First-principles data

Task: estimate the ωB97M-V//ωB97X-D3(BJ) result for the gas-phase dissociative electron attachment e⁻ + Et2O → CH3CH2OCH2 + CH3⁻ (parent molecule: diethyl ether) (remark: not checked against measurements).
Answer: thermodynamic threshold energy at 0 K 3.62 eV

Task: estimate the PBE0-D3(BJ)//ωB97X-D3(BJ) result for the reaction MnBr(CO)2(g) + e⁻ → Mn(CO)2⁻(g) + Br(g) (remark: not checked against measurements; a ground state's spin is unsure).
Answer: thermodynamic threshold energy at 0 K 2.86 eV

Task: estimate the B2GP-PLYP-D3(BJ)//ωB97X-D3(BJ) result for the gas-phase dissociative electron attachment e⁻ + HfCl3(OSiMe3) → HfCl3 + OSiMe3⁻ (remark: not checked against measurements).
Answer: thermodynamic threshold energy at 0 K 3.40 eV

Q: What does ωB97M-V//ωB97X-D3(BJ) give for the Rh(CO)3⁺ + NO⁻ channel in the electron-impact ion-pair dissociation of gas-phase Rh(CO)3(NO) (remark: not checked against measurements; far from the other functionals)?
A: The thermodynamic threshold energy at 0 K is 8.29 eV.